Simulation summary

- EuTl<sub>3</sub> in Pm-3m, (111) face, EuTl<sub>3</sub>-terminated, with EuTl<sub>3</sub> beneath: r²SCAN specific surface energy 0.54 J/m²
- HfO2 in Pca21, Al on Hf's site next to La on Hf's site: HSE06 (remark: the host may rearrange around Al_Hf–La_Hf(+1); the host may rearrange around Al_Hf–La_Hf(0)) E(+/0) - E<sub>VBM</sub> 0.41 eV, donor ionization energy (+/0) 5.68 eV
- PdSe<sub>2</sub>O<sub>5</sub> in C2/c, Cl<sub>O</sub>, Wyckoff position 8f (0.13, 0.23, 0.13): r2SCAN+rVV10 with HSE06 band edges photoluminescence linewidth at room temperature for recombination of a valence-band hole with the defect in charge state 0 0.40 eV
- SrCa<sub>4</sub>O<sub>5</sub> in C2/m, Cl<sub>O</sub>, Wyck. 2c, x/a = 0, y/b = 0, z/c = 0.5: r2SCAN with HSE06 band edges (remark: further charges may be stable) E(+/0) - E<sub>VBM</sub> 5.13 eV, donor ionization energy (+/0) 0.03 eV
- MgZr<sub>3</sub>PdPt<sub>2</sub>Al<sub>2</sub> in Amm2, (011) face, Mg-terminated, with ZrAl beneath: r²SCAN electron work function 3.43 eV
- CaMg2Rh in Pnma, (010) surface, ending in Mg over CaRh: r²SCAN specific surface energy 0.85 J/m²
- AgP<sub>15</sub> in P-1, H<sub>i</sub>: HSE06 E(+/-) - E<sub>VBM</sub> 1.38 eV, E<sub>CBM</sub> - E(+/-) 0.26 eV
- Al<sub>2</sub>HfO<sub>5</sub> in Cmcm, V<sub>O</sub>, Wyckoff position 8f (0, 0.31, 0.56): HSE06 (remark: further charges may be stable) E(2+/0) - E<sub>VBM</sub> 5.14 eV, E<sub>CBM</sub> - E(2+/0) 1.68 eV
- MnNbSe<sub>4</sub> in P2/m: r2SCAN+rVV10 E<sub>f</sub> -0.79 eV/atom
- Sr<sub>2</sub>Ti<sub>2</sub>Sb<sub>2</sub>OF<sub>2</sub> in I4/mmm, neutral V<sub>O</sub>, O-rich conditions: r²SCAN formation energy without structural relaxation 6.14 eV, change in total magnetic moment 0.2 Bohr magnetons
- β-Si<sub>3</sub>N<sub>4</sub>, Al<sub>Si</sub>–H<sub>i</sub> center: HSE06 binding energy for (Al<sub>Si</sub>–H<sub>i</sub>)<sup>0</sup> formed from Al<sub>Si</sub><sup>-</sup> + H<sub>i</sub><sup>+</sup> (> 0 is attractive) 0.94 eV, binding energy for (Al<sub>Si</sub>–H<sub>i</sub>)<sup>2-</sup> formed from Al<sub>Si</sub><sup>-</sup> + H<sub>i</sub><sup>-</sup> (> 0 is attractive) -0.44 eV
- Co<sub>2</sub>GaAl in P4/mmm, neutral V<sub>Ga</sub>, Ga-rich conditions: r²SCAN (remark: ends as Co on Ga's site beside a vacancy of Co) formation energy without structural relaxation 2.66 eV, change in total magnetic moment 2.1 Bohr magnetons
- Na<sub>3</sub>SbO<sub>3</sub> in I-43m, Na<sub>Sb</sub>: r2SCAN with HSE06 band edges (remark: further charges may be stable) number of unpaired electrons in the 0 charge state 2, number of unpaired electrons in the -1 charge state 1, number of unpaired electrons in the -2 charge state 0.00
- MgCdTe<sub>2</sub> in P3m1, V<sub>Mg</sub>: r2SCAN+rVV10 with HSE06 band edges E(-/2-) - E<sub>VBM</sub> 1.05 eV, E<sub>CBM</sub> - E(-/2-) 1.17 eV
- VO(PO4) in P4/n, Cl on O's site, site 2c at 0.25 0.25 0.75: r2SCAN+rVV10 with HSE06 band edges (remark: further charges may be stable) photoluminescence linewidth at room temperature for recombination of a valence-band hole with the defect in charge state 0 0.53 eV
- Ba<sub>3</sub>ZnNb<sub>2</sub>O<sub>9</sub> in P-3m1, V<sub>Ba</sub>, 2d (1/3, 2/3, z) with z = 0.34: r2SCAN with HSE06 band edges (remark: further charges may be stable) ZPL energy for electron capture by the +3 charge state 3.41 eV, relaxation energy for electron capture in charge state +3 0.92 eV, average phonon energy ⟨ħω⟩ for electron trapping at a defect of charge +3 85 meV, lower-bound estimate of the Huang–Rhys parameter S for electron trapping in charge state +3 10.9, classical nonradiative multiphonon (NMP) barrier for electron capture in charge state +3 1.68 eV, PL peak position for radiative electron capture by the +3 charge state 2.49 eV